compound & space group & system & method & remark & result \\
\hline
fourth transition state in the aqueous cleavage of the Si-O bond of SiF3-OSiH3 (a cluster model of SiO2) by water & - & 2 further explicit waters, in pure water, associative path; at this point: Si-O breaks & B3LYP-D4/C-PCM & - & r(Si–O_leaving) 2.248 Å; abs(ν_imag) 92 cm⁻¹ \\
cubic yttrium(III) oxide & - & Sn_Y, Y site type: 6 × O at mean 2.28 Å, spin polarization 1 μB at q = 0 and 0 μB at q = -1 & HSE06 hybrid DFT & one charge is never the lowest (negative U); such values missed their lab check & Franck–Condon shift dFC in charge state 0, from the geometry of charge state -1 1.39 eV; Huang–Rhys factor S for relaxation in charge state 0 from the geometry of charge state -1 36; effective mode energy in charge state 0, one-dimensional 0/-1 configuration coordinate 34 meV; Franck–Condon shift dFC in charge state -1, from the geometry of charge state 0 1.37 eV; Huang–Rhys factor S for relaxation in charge state -1 from the geometry of charge state 0 36; effective mode energy in charge state -1, one-dimensional 0/-1 configuration coordinate 33 meV \\
zinc-blende GaP & F-43m & Cd on Ga's site next to Zn on Ga's site, charge -1, spin 1/2, about Cs symmetry, nucleus: Ga with 4 P at 2.31 to 2.37 Å, 2.31 Å from the atom with the most spin, mean of 2 alike & r2SCAN on HSE06 geometries & - & net spin within the atom's Voronoi cell -0.001 electrons \\
α-quartz SiO2(0001) slab terminated with 9.7 fluorine atoms per nm² & - & etch step (*O)2SiF2 + HF(g) + H2O(g) → (*O)SiF3 + *OH + H2O(g) (HF breaking the Si-O back bond, with H2O as the proton's relay), 1.44 nm² slab model & HSE06-D3(BJ)//r2SCAN+rVV10 with a CCSD(T) cluster correction & r2SCAN+rVV10 missed its lab check on barriers; a barrierless path may exist; the saddle may be that of another motion & E_act (adsorbed reactants → TS) 0.94 eV; transition-state energy relative to the separated reactants 0.29 eV; backward barrier from the surface-bound products 0.72 eV \\
amorphous In-Ga-Zn oxide (In:Ga:Zn = 1:3:2) & - & O atom (bonded to 1 In, 1 Ga and 2 Zn; 3.63 Å from the defect) at an O vacancy holding one H (charge +1; as H on metal; the missing O was bonded to 2 Ga and 2 Zn; nearest metals Zn at 1.7 Å, Ga at 1.9 Å, Ga at 2.3 Å, Zn at 2.4 Å and Ga at 3.4 Å) & r2SCAN meta-GGA & not checked against measurements; a learned potential made the glass; without the cell's charged background, about 0.2 eV higher per unit of positive charge; with the core hole its sign may differ & initial-state O 1s binding energy relative to the average for oxygen in the defect-free film 0.05 eV; initial-state contribution to the O 1s binding energy shift, referenced to the same atom with no defect present 0.39 eV \\
am-In2O3 & - & O atom (bonded to 4 In; 2.83 Å from the defect) at an O vacancy (charge 0; the missing O was bonded to 4 In; nearest metals In at 2.0 Å, In at 2.1 Å, In at 2.3 Å, In at 2.8 Å and In at 3.4 Å) & r2SCAN meta-GGA & not checked against measurements; a learned potential made the glass; the structure isn't a minimum in HSE06; it may ionize in a larger cell; with the core hole its sign may differ & initial-state O 1s binding energy relative to the average for oxygen in the defect-free film 0.11 eV; initial-state contribution to the O 1s binding energy shift, referenced to the same atom with no defect present 0.25 eV \\
HfSiO4 & I41/amd & Zr migration by the interstitial mechanism, path: the lowest for long-range travel along one line, charge +4 & DFT (PBEsol) & a rival form or path lies close; not checked against measurements & lowest eigenvalue of the saddle-point elastic dipole tensor relative to the orientation-averaged ground state (positive for lattice expansion) -19.5 eV; middle eigenvalue of ΔP = P_saddle − ⟨P_ground state⟩, with ⟨ ⟩ the average over orientations (positive for lattice expansion) 5.9 eV; largest principal value of the saddle-point elastic dipole tensor relative to the orientationally averaged ground-state dipole tensor (positive for lattice expansion) 11.0 eV \\
m-hafnium dioxide & - & Nb_Hf-F_i pair, charge 0, atom: F with 3 Hf at 2.14 to 2.46 Å and 6 O at 2.26 to 2.57 Å, part of the defect & r2SCAN meta-GGA & - & net Bader charge on F in the ground state -0.79 e \\